Simulation summary

1. Hf3VZn8 in Cm, Al substituting for Zn (site 2 of 4), 1 in 24: DFT-PBEsol energy of substitution -0.39 eV
2. antiperovskite Y3AlC, point defect B_C, 1 in 8: DFT (LDA) theoretical HOMO-LUMO gap 0.000 eV
3. ordered Rb0.5Na0.5MgP in P4mm, point defect Sr_Rb, 1 in 8: SOGGA theoretical largest Eg near the Fermi energy 1.099 eV, theoretical HOMO-LUMO gap 0.000 eV
4. EuI2 (europous iodide) in Pnma, (001) face, 8.2 Å film: DFT-HSE06 IP 5.49 eV
5. Sc4FeBi in C2/c, (001) face, 7.7 Å film: DFT-PBEsol density of states within about 0.2 eV of the Fermi energy 1.033 states/eV per atom
6. TiAu, thin (100)-oriented layer, about 14 Å thick, with Cu for the outermost Au: DFT-HSE06 magnetic moment per atom 0.72 Bohr magnetons per atom
7. HfSn3S4Se4 in P3m1, point defect V_S (q = 0) (site 1 of 4), 36-atom cell: r²SCAN+D3(BJ) (remark: doubtful: the moment doesn't fit the electron count, so bands are partly filled on this k-mesh) total magnetization of the cell 1.339 μ_B, maximum spin magnetic moment on a single atom 0.277 μ_B
8. MgCuP in F-43m: DFT-HSE06 theoretical minimum direct band gap 1.753 eV